Computed values

Cu2HfRu5 [Pbcm]
functional: r2SCAN
ΔH_f: -0.12 eV atom⁻¹

AlFeMn2 [Imm2]
functional: r2SCAN
mean atomic volume: 12.9 Å3/atom

O3PRb [C2/c]
functional: r2SCAN
magnetization M: 0.00 μB per atom

TiP-type AsHf
functional: derived from r²SCAN and from the RPA on formation and cohesion (on r²SCAN's orbitals)
ΔE_f(RPA) − ΔE_f(DFT): 0.10 eV atom⁻¹

CrGe3 [Pmma]
functional: r2SCAN
ΔH_f: 0.12 eV atom⁻¹

Sc2CrS4 [I41/amd]
functional: r2SCAN
bulk modulus B_0: 64 GPa

Bi5Ni2ScY2 [I-4m2]
functional: r²SCAN+rVV10
crystallographic density D_x: 9.33 g/cm³
formation energy ΔE_cp relative to the most competing phases: 51 meV per atom
cohesive energy: 4.17 eV atom⁻¹
electronic density of states at the Fermi level N(E_F): 0.43 per eV per atom

AsBi [R-3m]
functional: r²SCAN+rVV10
bulk modulus B_0: 38 GPa